Relaxed structures from a DFT study of the gas-phase protolysis Pt(CH3)2(CO)2 + HBr → Pt(CH3)Br(CO)2 + CH4

They can include metastable forms and fragments. Learned potentials proposed many of the starting structures.

A free molecule (1 Br, 3 C, 3 H, 2 O and 1 Pt atoms, singlet), relaxed in ωB97X-D3(BJ):
10
pbc="F F F"
Pt -0.262 0.253 0.347
Br -1.418 2.046 -0.821
C 0.52 -0.307 -1.488
H 1.193 -1.175 -1.475
H 1.063 0.563 -1.886
H -0.331 -0.521 -2.149
C -1.128 0.967 2.004
O -1.642 1.41 2.905
C 0.704 -1.182 1.076
O 1.3 -2.055 1.487
